Calculated properties

H-terminated Si(110) except at the reaction site, reaction SiHCl3(g) → SiHCl2* + Cl* (dissociative adsorption) at two top atoms that surface each other across a trough (bare Si and bare Si), cell cross-section 1.25 nm² parallel to the surface by r2SCAN+rVV10 → length of the new Si-Si bond in the product 2.37 Å, length of the new Cl-Si bond in the product 2.09 Å
4H-SiC, W atom occupying a Si lattice site (W_Si), k configuration on the Si sublattice, M(q = +2) = 0 μ_B, M(q = +1) = 1 μ_B by DD-r2SCAN → transition level above valence band (+2/+1) 1.13 eV, transition level below conduction band (+2/+1) 2.37 eV
gaseous Ti(NEtMe)4⁻, doublet, anion of: tetrakis(ethylmethylamido)titanium by ωB97X-D3(BJ) → Ti-N distance (center to ligand) 2.008 Å, smallest N-Ti-N angle 104 degrees, largest N-Ti-N angle 116 degrees
gas-phase reaction Si3H8 → SiH(SiH3) + SiH4 by ωB97M(2)//PBE0-D3(BJ) → reaction enthalpy at 298 K 223.4 kJ/mol
an isolated pair of neutral Ne and I atoms, lowest electronic state found by scalar-relativistic r2SCAN → highest occupied orbital energy (3 Å apart) -6.95 eV
tetragonal HfCd (P4/nmm), r²SCAN geometry by HSE06 + Boltzmann transport with a constant mean free path (remark: the same calculation in r2SCAN missed its lab check; a component's sign depends on the scattering that is assumed) → ordinary weak-field Hall coefficient at 295 K (negative if electron-like) (field along a) 5.65 ×10⁻¹⁰ m³/C, ordinary weak-field Hall coefficient at 295 K (negative if electron-like) (field along c) -1.96 ×10⁻¹⁰ m³/C, ordinary weak-field Hall coefficient at 295 K (negative if electron-like) (averaged over directions) 3.11 ×10⁻¹⁰ m³/C
amorphous Al2O3 with 7.2 OH per nm², reaction EtSH → SEt* + H* (by S-H scission; EtSH = ethanethiol), 1.11 nm² cell, gas at 10 Pa by transition-state theory on rev-vdW-DF2//r2SCAN+rVV10 (remark: this method missed its lab check on sticking probabilities; one patch of a glass that a learned potential made; the product can fall back, so it assumes a further step that takes 1 s; the slab has a lower form; with estimated vibrations) → log10 of the net rate per site in s⁻¹, ignoring competing reactions (150 °C) -12.2, log10 of the net rate per site in s⁻¹, ignoring competing reactions (250 °C) -12.5, log10 of the net rate per site in s⁻¹, ignoring competing reactions (350 °C) -12.8, log10 of the net rate per site in s⁻¹, ignoring competing reactions (450 °C) -12.9
Nb2SnC MAX phase (P6_3/mmc), (11-20) single crystal, in-plane transport perpendicular to [1-100], fully diffuse surface scattering (p = 0) by r2SCAN + a Boltzmann size-effect model (remark: not checked against measurements; its bulk resistivity comes from a calculation that missed its lab check) → thin-film resistivity at 295 K (5 nm thick) 50.4 μΩ cm, thin-film resistivity at 295 K (10 nm thick) 40.3 μΩ cm, thin-film resistivity at 295 K (20 nm thick) 35.1 μΩ cm
dehydrated a-SiO2 (1.4 free OH nm⁻², strained and exposed Si), reaction [C6H5N]H* + MoO2Cl2 → [C6H5N]MoO2Cl* + HCl at a full inhibitor layer of aniline (bound by aniline → C6H6N* + H*; 1.4 per nm²), less one molecule per cell,, surface cell area 1.45 nm², p = 10 Pa by transition-state theory on optB88-vdW//r2SCAN+rVV10 (remark: not checked against measurements; one patch of a glass that a learned potential made; the slab has a lower form; with estimated vibrations) → log10 of the rate constant of the reaction from the adsorbed state in s⁻¹ (400 °C) 2.5
hexagonal Co (P6_3/mmc), randomly distributed P_Co substitutional defects, 12.0 defects per 100 lattice sites, initialized ferromagnetically by GGA-PBEsol → rough share of the projected density of states at the Fermi level (on Co) 99 %, rough share of the projected density of states at the Fermi level (on P) 1 %
2H-MoS2, As atom occupying a S lattice site (As_S) by r2SCAN+rVV10 with HSE06 band edges (remark: this method missed its lab check) → highest stable charge 0.00 e, lowest stable charge -1 e
aqueous [Ni(C3H3O4)(H2O)4]⁺ ion, octahedral, triplet, ligand bound by 2 carboxyl O, protonated at carboxyl O; ligand, in any protonation state: malonate by ωB97M-V/SMD//B3LYP-D4 with 12 explicit outer waters → total intrinsic atomic orbital charge on the outer waters 0.43 e